Computed values

Al(CH$_3$)(iPr-amd) adsorbed on Al-terminated NiAl(100), iPr-amd: N,N'-diisopropylacetamidinate by rev-vdW-DF2 => shortest bond from adsorbate Al to surface Al 2.51 Å, shortest bond from adsorbate C to surface Al 2.07 Å, shortest bond from adsorbate N to surface Al 2.01 Å, longest Al-C bond length within the adsorbate 2.52 Å, longest C-C bond length within the adsorbate 1.53 Å, Al-N bond length within the adsorbate 1.99 Å